Simulation summary

HSE06+SOC predicts that BiTe2 [C2/m] has an electron effective mass of 0.12 m₀.
r2SCAN+U+rVV10 predicts that Na3VCl6 [C2, no. 5] has an occupation n_3d per V atom of 3.3, a DOS-weighted average of E − E_VBM over occupied V 3d states of -1.80 eV, an occupation n_3p per Cl atom of 5.6 and a DOS-weighted average of E − E_VBM over occupied Cl 3p states of -2.17 eV.
r2SCAN+rVV10 gives C19H17NaO19Zn3 [P1, no. 1] an electron effective mass along a of 16 m₀ and an effective electron mass at 11° to the b* axis of 29 m₀.
hybrid DFT (HSE06) gives Na2LiScCl6 [R3, no. 146] a calculated smallest direct gap of 5.67 eV and a calculated E_g (with SOC) of 5.60 eV.
DFT (r2SCAN) gives Zr2Fe3Si [P63/mmc] a spectral width of the indefinite-permittivity range of 0.00 eV and an average interband contribution to Im(ε) in the 800–2500 nm range of 42.
r2SCAN+rVV10 predicts that CsCuZrTe2S [Cmcm] has an energy above the convex hull of 28 meV/atom, a cohesive energy (E_coh) of 4.29 eV atom⁻¹, a D_calc of 5.59 g/cm3 and a formation energy per atom including spin-orbit coupling of -1.128 eV atom⁻¹.
DFT (r2SCAN) gives LaRhC2 [Cc, no. 9] an optical absorption per unit volume of a small spherical particle in water between 400 and 700 nm of 11 μm²/μm³ and an optical absorption per unit volume of a small spherical particle in water between 700 and 1350 nm of 2.3 μm²/μm³.
DFT (r2SCAN) predicts that LaScPt2Zn2 [P-3m1] has a reflectivity (450 nm) of 43 %, a reflectivity (550 nm) of 53 %, a reflectivity (633 nm) of 59 % and a reflectivity (650 nm) of 59 %.
DFT (r2SCAN) gives Ni2TiGa [P63/mmc, no. 194] an abs(C_Q) for Ti of 50.6 MHz, a highest Ti NQR frequency of 10.8 MHz, a gallium electric field gradient (V_zz) of -6.76 ×10²¹ V/m², a quadrupole asymmetry parameter for gallium of 0.00, an abs(C_Q) for Ga of 27.9 MHz and a highest Ga NQR frequency of 14.0 MHz.
r2SCAN+rVV10 gives Sr2CuAu3Sb4 [P-4m2, no. 115] an average interband contribution to Im(ε) in the 800–2500 nm range of 15.
DFT (r2SCAN) gives BaNiRhCu [R3m, no. 160] a calculated electronic band gap of 0.00 eV.
DFT (r2SCAN) predicts that phenakite-type Li2BeF4 has a beryllium electric field gradient (V_zz) of 0.041 ×10²¹ V/m², a quadrupole asymmetry parameter for beryllium of 0.96, an abs(C_Q) for Be of 0.052 MHz and a highest Be NQR frequency of 0.030 MHz.
r2SCAN+rVV10 predicts that AuTlSb [Pna21, no. 33] has a ΔE_f of -0.10 eV atom⁻¹.
DFT (r2SCAN) predicts that PaP2 [P4/nmm, no. 129] has a ρλ along the worst axis of 63.2 ×10⁻¹⁶ Ω m².
DFT (r2SCAN) predicts that Ba8CuSi16 [Pm, no. 6] has a ρλ along the worst axis of 522 ×10⁻¹⁶ Ω m².
DFT (r2SCAN) gives C20H18Br4Cl2I2N2O2 [P-1, no. 2] a r2SCAN band gap without spin-orbit coupling of 1.08 eV.